Computed values

Formula, Symmetry, Case, experimental value, Theory, Result
trigonal Mg3ZnO4, "P3m1, no. 156", -, -, HSE06+BSE, binding energy of the first direct exciton 0.661 eV; first bright exciton energy E_X 3.189 eV; n(589 nm) with excitonic effects 1.867
Na2PbSnCl6, R3, -, -, HSE06+BSE, binding energy of the first direct exciton 0.789 eV; first bright exciton energy E_X 3.535 eV; n(589 nm) with excitonic effects 2.241
rhombohedral CNH6F, "R3m, no. 160", -, -, HSE06+BSE, binding energy of the first direct exciton 2.002 eV; first bright exciton energy E_X 6.483 eV; n(589 nm) with excitonic effects 1.500
rhombohedral MgSc2HfO6, "R-3, no. 148", -, -, HSE06+BSE, binding energy of the first direct exciton 0.922 eV; first bright exciton energy E_X 5.601 eV; n(589 nm) with excitonic effects 2.068
tetragonal RbN3, "P4/mmm, no. 123", on the lattice of CsN3, -, HSE06+BSE, binding energy of the first direct exciton 3.089 eV; first bright exciton energy E_X 3.937 eV
CsCaSbCl6, P312, -, -, HSE06+BSE, binding energy of the first direct exciton 1.221 eV; first bright exciton energy E_X 3.229 eV; n(589 nm) with excitonic effects 1.982
tetragonal RbCuC2, "P42/mmc, no. 131", -, -, HSE06+BSE, binding energy of the first direct exciton 0.974 eV; first bright exciton energy E_X 2.370 eV
beta-BeO, -, +1.5% uniaxial strain along [100], "unstrained BeO (bromellite (wurtzite type), P63mc): refractive index 1.719 (at 589 nm); unstrained BeO (wurtzite, P63mc): exciton binding energy 175 meV", HSE06+BSE, binding energy of the first direct exciton 0.738 eV; first bright exciton energy E_X 8.445 eV; n(589 nm) with excitonic effects 1.754